Calculated properties

| Formula | Space group | Method | Result |
|---|---|---|---|
| Ga₃InAs₄ | No. 38 | PET-OMat-S (machine-learned potential) | average volume per atom 25.3 Å³ per atom |
| CaCu5-type Cu₅La | - | GGA-PBE | density of states N(E) averaged over approximately EF ± 0.4 eV 0.610 states/eV per atom |